First-principles data

When TiO2-II (space group Pbcn, No. 60) (evaluated at temperature T = 300 K) is calculated with r2SCAN meta-GGA, the a-axis lattice thermal conductivity is 8.1 W/m-K, the κph ∥ b is 5.6 W/m-K and the c-axis lattice thermal conductivity is 9.1 W/m-K. Experimentally, TiO2 (phase not stated) has a thermal conductivity of 8.3 W/(m K) (in the basal plane, 250 K). Experimentally, TiO2 (rutile, P42/mnm) has a thermal conductivity of 12.6 W/(m K) (single crystal, along c, 313 K).